{"formula": "a single Mo adatom on Ru(0001) with Ta in a quarter of its top layer", "xc": "r²SCAN+rVV10", "remark": "the added element's arrangement is assumed", "distance to the closest Ru atom at the energetically most favorable site [Å]": 2.34, "height above the topmost atom of the clean surface at the most stable adsorption site [Å]": 1.64, "Bader charge at the lowest-energy site [e]": 0.45, "adatom spin moment magnitude (Hirshfeld) at the preferred adsorption site [Bohr magnetons]": 0.00}